DFT results

## tetragonal IrNiSr₂O₆ [I4/m, tetragonal]
r2SCAN meta-GGA results
magnetic moment per atom: 0.00 μB/atom

## LaRu2Ge2 [I4/mmm]
r2SCAN meta-GGA results
Wulff shape elongation: 1
flatness of the Wulff polyhedron: 1.57
area fraction of the dominant facet family in the Wulff shape: 34.8 %
weighted surface energy γ̄ (Wulff shape): 1.55 J/m2
E_f of a 5 nm nanoparticle: -0.503 eV/atom
equilibrium morphology sphericity: 0.93

## tetragonal Ag₃SbO₄ [P4₁22, tetragonal], (210) surface
r2SCAN meta-GGA results
surface energy γ: 0.78 J/m2

## tetragonal InAg₄Li₄ [I4/mmm, tetragonal], (100) surface
r2SCAN meta-GGA results
work function φ: 3.24 eV

## monoclinic Cu₂Tb₃Ge₄ [C2/m, monoclinic]
r2SCAN meta-GGA results
remark: 4f moments left out
magnetic moment per atom: 0.00 μB/atom

## Pb4TiO10 [P-1], start: HSE06
G0W0 from HSE06 results
min. E_g^dir (G0W0, HSE06 start): 1.61 eV
minimum direct gap minus fundamental gap (G0W0 on HSE06): 0.00 eV

## calcite-type InBO₃, (101̄4) surface
r2SCAN meta-GGA results
adsorption energy of intact H₂ (r²SCAN): -0.15 eV

## monoclinic Zn₂HgTe₃ [Cc, monoclinic], gap: HSE06, wavelength: 589, thickness: 500
r²SCAN+rVV10 with independent particles and HSE06's gap, at long wavelengths results
independent-particle refractive index in the long-wavelength limit: 2.94
long-wavelength birefringence in the independent-particle approximation: 0.035

## InSb7(PO4)8 [Cm]
rev-vdW-DF2 results
mean atomic volume: 13.5 Å^3/atom

## monoclinic MgBiCsSe₃ [P2₁/m, monoclinic]
r²SCANh results
mean atomic volume: 34.9 Å^3/atom

## wolframite-type ScTaO4 [P2/c], O vacancy
r²SCAN, against HSE06's band edges results
E_A − E_V: 5.08 eV

## PrLuSe3 [Cmcm]
HSE06 with spin-orbit coupling where it matters, at 300 K results
remark: without spin-orbit coupling
hole density-of-states effective mass (HSE06): 0.65 m₀